## Y3Se4, nanosheet
rSCAN results
density of states within about 0.2 eV of the Fermi level: 0.248 states/eV per atom

## BaAlSi [P-6m2], -1% biaxial strain in the (0001) plane
DFT-PBEsol results
density of states within about 0.2 eV of the Fermi level: 0.572 states/eV per atom
mean Fermi velocity: 4.258 10⁵ m/s
energy relative to the unstrained cell: 2.573 meV/atom
mean in-plane stress, positive in tension: -1.496 GPa

## TaTiSi2 [Cmmm]
WC results
density of states within about 0.2 eV of the Fermi level: 0.505 states/eV per atom

## V2SbTe [P-6m2], on the lattice of Cr2SbTe
DFT-r2SCAN results
density of states within about 0.2 eV of the Fermi level: 0.607 states/eV per atom
mean Fermi velocity: 3.115 10⁵ m/s
spin polarisation near the Fermi level: 55.15 %
largest spin moment on one atom: 2.095 μB

## KLaRu2O6 [P4/mmm, No. 123]
DFT-r2SCAN results
density of states within about 0.2 eV of the Fermi level: 0.661 states/eV per atom

## CoNiSi4 [P4/mmm, No. 123]
optB88-vdW results
density of states within about 0.2 eV of the Fermi level: 0.208 states/eV per atom

## FeRhNi2 [P3m1, No. 156]
DFT-PBE results
remark: doubtful
density of states within about 0.2 eV of the Fermi level: 1.463 states/eV per atom
Drude plasma energy (along c): 3.987 eV

## FeCoPt2 [I-4m2, No. 119]
AM05 results
density of states within about 0.2 eV of the Fermi level: 0.943 states/eV per atom
mean Fermi velocity: 2.779 10⁵ m/s
spin polarisation near the Fermi level: -56.65 %
largest spin moment on one atom: 2.932 μB

## Cu3Au-type TaIr3
DFT (LDA) results
density of states within about 0.2 eV of the Fermi level: 0.357 states/eV per atom
mean Fermi velocity: 6.247 10⁵ m/s

## Sn3Si7 [R3m, No. 160], +3% uniaxial strain along [11-20]
DFT-PBE results
density of states within about 0.2 eV of the Fermi level: 0.038 states/eV per atom

## TiW4 [Fmmm, No. 69], +1.6% biaxial strain in the (001) plane, other dimensions held
DFT-PBEsol results
density of states within about 0.2 eV of the Fermi level: 0.700 states/eV per atom
energy relative to the unstrained cell: 14.97 meV/atom
mean in-plane stress, positive in tension: 9.480 GPa

## TaNbN2 [Pmma, No. 51], -0.5% uniaxial strain along [010]
PW91 results
density of states within about 0.2 eV of the Fermi level: 0.182 states/eV per atom

## GeSi2C3 [P3m1, No. 156]
optB88-vdW results
density of states within about 0.2 eV of the Fermi level: 0.236 states/eV per atom

## Cs2MoCdF6 [Fm-3m]
PW91 results
density of states within about 0.2 eV of the Fermi level: 0.767 states/eV per atom
spin polarisation near the Fermi level: 100 %
largest spin moment on one atom: 1.670 μB

## VTaCSi [R3m, No. 160]
DFT-r2SCAN results
density of states within about 0.2 eV of the Fermi level: 0.877 states/eV per atom
mean Fermi velocity: 3.551 10⁵ m/s

## CoNi2Cu3 [Pmmm, No. 47], -2% uniaxial strain along [010]
LDA (VWN) results
density of states within about 0.2 eV of the Fermi level: 0.850 states/eV per atom
spin polarisation near the Fermi level: -56.34 %
largest spin moment on one atom: 1.708 μB

## tetragonal BaNi2As2 [I4/mmm], -1.5% uniaxial strain along [001]
DFT-PBEsol results
density of states within about 0.2 eV of the Fermi level: 0.762 states/eV per atom
energy relative to the unstrained cell: 0.542 meV/atom
uniaxial stress, positive in tension: -0.518 GPa

## ZrTi3Si2Ge2 [Pm], +1.6% biaxial strain in the (010) plane
DFT-PBE results
density of states within about 0.2 eV of the Fermi level: 0.453 states/eV per atom
energy relative to the unstrained cell: 6.110 meV/atom
mean in-plane stress, positive in tension: 3.694 GPa

## In2O [Pn-3m, No. 224]
DFT-PBEsol results
density of states within about 0.2 eV of the Fermi level: 0.505 states/eV per atom

## Li [Im-3m]
WC results
density of states within about 0.2 eV of the Fermi level: 0.478 states/eV per atom
mean Fermi velocity: 8.418 10⁵ m/s

## Cu2NF [P-4m2], +3.6% uniaxial strain along [110], other dimensions held
DFT-PBE results
density of states within about 0.2 eV of the Fermi level: 0.352 states/eV per atom
mean Fermi velocity: 3.335 10⁵ m/s
energy relative to the unstrained cell: 4.773 meV/atom
uniaxial stress, positive in tension: 3.695 GPa

## VPtSe2Te2 [Pm, No. 6]
DFT (LDA) results
remark: doubtful
density of states within about 0.2 eV of the Fermi level: 0.532 states/eV per atom
spin polarisation near the Fermi level: 46.04 %

## Zr3V2N5 [R-3m, No. 166], at 15 GPa
MS2 results
density of states within about 0.2 eV of the Fermi level: 0.460 states/eV per atom

## Cu [Fm-3m, No. 225]
DFT-r2SCAN results
density of states within about 0.2 eV of the Fermi level: 0.277 states/eV per atom
mean Fermi velocity: 11.76 10⁵ m/s